Q: What does MACE-MPA-0 (machine-learned potential) give for MoRh [P4/mmm] (remark: without LO-TO splitting)?
A: The highest optical phonon frequency at Γ is 175 cm^-1.